DFT results

vdW-DF-C09 gives Pb4SSe2Te [R3m, No. 160] ((11-20) plane strained biaxially by -1.5%) a calculated min. direct gap of 0.422 eV. rev-vdW-DF2 predicts that Pb2Sn2SeTe3 [R3m] has a ΔEf of -0.44 eV atom⁻¹. DFT (LDA) predicts that Rb2Li3I5 [C2/m] has a directionally averaged hole effective mass (harmonic mean) of 0.860 m_e. hybrid DFT (HSE06) predicts that Rb3NaAuICl2 [Pm, No. 6] (shear strain of +0.75% between the [100] and [010] directions) (remark: doubtful: the cell may not be fully relaxed) has an E_strain of 0.006 meV per atom and a τ of 0.023 GPa. DFT (r2SCAN) gives BaCaAgAu2 [I-4m2, No. 119] an atomic volume of 26.9 A^3/atom. vdW-DF-cx gives Mg2TeS [Pm, No. 6] a ΔEf of -1.19 eV atom⁻¹. DFT-PBEsol gives CdBeSeTe [P3m1, No. 156] an atomic volume of 25.0 A^3/atom. LAK predicts that BaPtSn [P-6m2] has an atomic volume of 31.6 A^3/atom. PET-OMAD-S (machine-learned potential) predicts that Ta3NbPt4 [Fmm2, No. 42] has a vt (polycrystal) of 2.421 km s⁻¹ and a Debye characteristic temperature from elastic data of 320.3 K. MACE-MPA-0 (machine-learned potential) gives BaCo2B2 [I4/mmm, No. 139] (remark: without LO-TO splitting) a maximum zone-center phonon frequency (no LO-TO splitting) of 555 cm^-1. DFT (r2SCAN) gives BaRu2BGe2 [P4/mmm] an electronic density of states near the Fermi level (within about 0.2 eV) of 0.272 states/eV per atom, a direction-averaged ωp of 3.457 eV, an intraband plasma energy for polarisation parallel to the basal plane of 3.766 eV, an unscreened plasma frequency along c of 2.737 eV, a directionally averaged resistivity–mean free path product of 23.69 10⁻¹⁶ Ω m² and a basal-plane ρλ of 20.06 10⁻¹⁶ Ω m². r²SCAN+rVV10 predicts that BiSbSeTe2 [R-3m, No. 166] (remark: without LO-TO splitting) has a maximum zone-center phonon frequency (no LO-TO splitting) of 180 cm^-1. hybrid DFT (HSE06) predicts that Ga6Sb5N [P31m, No. 157] has an electronic density of states near the Fermi level (within about 0.4 eV) of 0.041 states/eV per atom. DFT-PBEsol predicts that WPtCu [P4/nmm, No. 129] ((110) plane strained biaxially by -2%) (remark: without LO-TO splitting) has a maximum zone-center phonon frequency (no LO-TO splitting) of 252 cm^-1. N12 gives Al4P2AsSb [Amm2] (-1.5% biaxial strain in the (001) plane) a calculated band gap of 0.24 eV. hybrid DFT (HSE06) predicts that Ag2CdGeSe4 [I-42m, No. 121] (in the unit cell of Ag2CdSnSe4) has a calculated min. direct gap of 0.754 eV.